Task: estimate the DFT-r2SCAN result for Ba2O6SnZr (Fm-3m) (remark: without LO-TO splitting).
Answer: top zone-centre optical mode 776 1/cm

Task: estimate the vdW-DF-C09 result for Ag4CaP2 (Cmmm) (-0.8% biaxial strain in the (001) plane).
Answer: density of states within about 0.2 eV of the Fermi energy 0.248 states/eV per atom, energy relative to the unstrained structure 0.918 meV atom⁻¹ and average in-plane stress (tensile positive) -1.089 GPa

Task: estimate the DFT-HSE06 result for Ca2InMg3Zn4 (C222).
Answer: ΔHf -0.19 eV atom⁻¹

Q: What does rev-vdW-DF2 give for GeHf2N (P6_3/mmc) (+2.4% biaxial strain in the (0001) plane)?
A: The calculated band gap is 0.00 eV.

Q: What does DFT-r2SCAN give for RbZnAs (P-6m2) (on the lattice of KZnAs)?
A: The calculated Eg (direct) is 0.988 eV.

Q: What does GFN1-xTB (tight binding) give for Al4AsP2Sb (P3m1)?
A: The frequency of the lowest Γ-point optical mode (negative values denote imaginary frequencies) is 21.99 1/cm.

Task: estimate the MACE-MPA-0 (machine-learned potential) result for O6Pd2Ti (P-31m).
Answer: mean atomic volume 10.8 Å^3/atom

Q: What does DFT-PBEsol give for BrSbSr2 (P4/mmm)?
A: The ΔHf is -1.50 eV atom⁻¹.

Q: What does DFT-PBEsol give for AlBGa2P4 (P3m1)?
A: The mean atomic volume is 18.0 Å^3/atom.

Task: estimate the r²SCAN+rVV10 result for Ga2NiS4 (C2/m).
Answer: max. atomic spin moment ms 1.413 μ_B

Q: What does DFT-HSE06 give for MoSi2Ti3 (Fmm2) (+1% uniaxial strain along [010])?
A: The density of states within about 0.2 eV of the Fermi energy is 0.577 states/eV per atom, the energy relative to the unstrained structure is 1.364 meV atom⁻¹ and the applied uniaxial stress (σ > 0 for tension) is 2.881 GPa.

Q: What does DFT-HSE06 give for Lu2N (R-3m) (remark: without LO-TO splitting)?
A: The top zone-centre optical mode is 410 1/cm.

Q: What does PET-MAD-S 1.6+D3(BJ) (machine-learned potential) give for ZnMoN2 (P63/mmc) (+1.5% biaxial strain in the (10-10) plane, other dimensions held)?
A: The frequency of the lowest Γ-point optical mode (negative values denote imaginary frequencies) is 67.24 1/cm.

Q: What does HISS give for Al2GeS (I-42d)?
A: The average electron effective mass is 0.31 m_e.

Q: What does HISS+SOC give for BaCaMo4O8 (Amm2) (+3.6% uniaxial strain along [001], other dimensions held)?
A: The calculated band gap is 0.00 eV.

Q: What does rVV10 give for Se3TeVZr (P3m1)?
A: The bulk modulus B is 34 GPa.